Calculated properties

bare Cu(111), surface Cu atom (bonded to 9 Cu, and to O of the adsorbate; 0.1 Å above the adsorbate-free surface's top heavy atom) beside intact adsorbed tBuOH, coverage 1.14 per nm² by r²SCAN ΔSCF on r²SCAN+rVV10 geometries (remark: its lab check passed, but had no case like this) → core-level Cu 2p3/2 binding energy (from the Fermi level, calibrated to one measured line) 932.43 eV, core-level Cu 2p3/2 binding-energy shift (relative to the substrate's own line) -0.37 eV, initial-state part of the Cu 2p3/2 shift (relative to the substrate's own line) -0.39 eV, final-state (screening) part of the Cu 2p3/2 shift (relative to the substrate's own line) 0.02 eV
bare Cu2O (111) substrate, surface Cu atom (bonded to 2 O; 1.1 Å below the adsorbate-free surface's top heavy atom; one of 2 alike) beside reacted AlMe3 (split into CH3Al (on O), CH3 (on O) and CH3CuO (with CuO from the slab, with no bond to the surface)), coverage 0.81 per nm² by r²SCAN ΔSCF on r²SCAN+rVV10 geometries (remark: its lab check passed, but had no case like this; another termination may be more stable; the surface is metastable, as it has a lower form; includes a rearrangement of the slab; its calibration, in a metal, may not carry over; other products may be lower; less sure for a transition metal in a compound) → core-level Cu 2p3/2 binding energy (from the vacuum level of the adsorbate-free surface, calibrated to one measured line) 937.53 eV